DFT results

TiO₂:Zn (anatase, 1 Zn_Ti and 1 Zn_int in 8 formula units), most favorable arrangement found, P1 symmetry, no external stress, a ≤ b in the ideal anatase frame; PBEsol on r2SCAN+rVV10 geometries (remark: this method missed its lab check); optical permittivity along a 6.43; optical permittivity along b 6.15; optical permittivity along c 5.93
the gas-phase dissociative ionization e⁻ + HfOBr2 → HfOBr⁺ + Br + 2 e⁻; PBE0-D3(BJ)//ωB97X-D3(BJ) (remark: not checked against measurements); thermochemical threshold energy at 0 K 11.89 eV
gaseous GaOCl, name: chlorooxogallium; ωB97M-V//ωB97X-D3(BJ) (remark: not checked against measurements); vertical ionization energy 10.24 eV; adiabatic ionization energy 10.00 eV; vertical electron affinity 0.73 eV; adiabatic electron affinity 1.82 eV; anion vertical detachment energy 3.01 eV
gas-phase reaction Si(CH2SiMe3)(NMe2)3 → Si(NMe2)3 + CH2SiMe3; CCSD(T)//PBE0-D3(BJ); bond dissociation enthalpy at 298 K 388.8 kJ/mol
dissociation of adsorbed Al(CH₃)Br into adsorbed AlBr and CH₃ on the Al-terminated Al₃Ti(110) surface; harmonic transition-state theory on r2SCAN+rVV10//rev-vdW-DF2 (remark: the same calculation in rev-vdW-DF2 missed its lab check on barriers); log10 of the forward rate constant in s⁻¹ (200 °C) 7.5; log10 of the forward rate constant in s⁻¹ (300 °C) 8.3; log10 of the forward rate constant in s⁻¹ (400 °C) 8.9; log10 of the backward rate constant in s⁻¹ (300 °C, per site at unit coverages) 12.7
Zn and V co-doped wurtzite AlN (16.7% and 8.33% of cation sites, respectively), no applied stress, one SQS realization with cell contents Al₃₆Zn₈V₄N₄₈, uniformly poled (one domain); HSE06 (remark: not checked against measurements); elastic constant C11 353 GPa; elastic constant C12 135 GPa; elastic constant C13 110 GPa; elastic constant C33 337 GPa; elastic constant C44 101 GPa
amorphous In-Zn mixed oxide with a molar In-to-Zn ratio of 1:2, O atom (of a hydroxyl; neighbours Zn at 1.95 Å (which has 4 O), Zn at 1.99 Å (4 O), Zn at 2.04 Å (4 O); H at 1.030 Å; 1.03 Å from the defect) at interstitial H (charge +1; as a hydroxyl; nearest metals Zn at 2.4 Å, Zn at 2.6 Å, Zn at 2.6 Å, Zn at 2.6 Å and Zn at 2.7 Å); r2SCAN (remark: not checked against measurements; a learned potential made the glass; the structure isn't a minimum in HSE06; without the cell's charged background, about 0.2 eV higher per unit of positive charge; with the core hole its sign may differ); initial-state O 1s binding-energy shift (relative to its element's mean in the defect-free film) 0.76 eV; initial-state O 1s binding-energy shift (relative to the same atom without the defect) 0.47 eV
amorphous TiO₂ with 4.1 OH/nm², reaction C4H12NSi* + H2 → C4H13NSi + H* at a full inhibitor layer of bis(dimethylamino)dimethylsilane (bound by SiMe2(NMe2)2 + H* → SiC4H12N* + C2H7N; 2.0 per nm²), 1.46 nm² of surface per supercell; r2SCAN+rVV10 (remark: this method missed its lab check on layers' densities and losses; one patch of a glass that a learned potential made; the saddle covers only part of the step); activation barrier (from the adsorbed state) 2.09 eV; transition-state energy (relative to the separated reactants) 2.02 eV
zinc-blende AlP (space group F-43m), As on Al's site, charge +2, no free-carrier scattering, 1e20 defects/cm³; r2SCAN + T-matrix and Boltzmann transport (remark: this method missed its lab check on dopants that give free carriers; the defect's scattering is probably a little low); reduction of the lattice thermal conductivity at 300 K 45 %; added thermal resistivity at 300 K 7.6 m K/kW
third transition state in the aqueous cleavage of the Ge-O bond of Ge(OH)3-OSiH3 (a cluster model of SiGe's oxide) by two HF, 3 further explicit waters, etchant at 1 mol/L, its parts already together, associative path; at this point: Ge-F forms and H transfer; ωB97M-V/SMD//B3LYP-D4; Ge-O Wiberg bond order (bond to the leaving group) 0.66; intrinsic atomic orbital charge on the central Ge 1.75 e; intrinsic atomic orbital charge on the leaving O -0.99 e; Ge-F Wiberg bond order (forming bond) 0.18
Ta(NH₃)F₄/ε-TaN(101̄1) (N-terminated surface); rev-vdW-DF2 (remark: this method missed its lab check); formation energy (against Ta(s), HF(g), NH3(g) and H2(g)) -8.44 eV
asymmetric 22.6° grain boundary (13 -11 3)/(7 13 -9) (Σ13) in fcc Cu; r2SCAN; radius of the largest interstitial hole, to the nearest nucleus 1.98 Å
N occupying the oxygen site in underdense a-InGaZnO₄ (ρ = 5.53 g cm⁻³), original local environment of the O site: 1 Zn at 1.82 Å, 1 Ga at 1.90 Å, 2 In at 2.21 and 2.49 Å; HSE06 (remark: a learned potential made the glass; not checked against measurements, and a related check on crystals missed; one site in one model); reaction energy of filling the O vacancy (negative if favourable) (from ½N2, charge 0 when empty and -1 when filled, Fermi level at the conduction band minimum) -0.32 eV; reaction energy of filling the O vacancy (negative if favourable) (from ½N2, charge +2 when empty and -1 when filled, Fermi level at the conduction band minimum) -0.73 eV
gaseous SnMe3(CH2SiMe3), name: trimethyl(trimethylsilylmethyl)tin; ωB97X-D3(BJ); Hirshfeld charge on the Sn atom 0.51 e; Hirshfeld charge on each methyl ligand -0.12 e; Hirshfeld charge on the trimethylsilylmethyl ligand -0.12 e
CF₄(ads) → CF₃(ads) + F(ads) on the Mo(110) surface; RPBE//rev-vdW-DF2; activation barrier from the adsorbed reactant 1.34 eV; energy of the transition state relative to the gas-phase reactant 1.40 eV
Pca2_1 HfO₂ (010) slab in vacuum (4 cation layers), polar axis along c, 2 H₂O adsorbed on each surface per 26 Å² cell; r2SCAN+rVV10 (remark: not checked against measurements; sensitive to the arrangement of H; the k-mesh can miss a band edge); electron affinity (from the bulk band edge, mean of both faces) 2.25 eV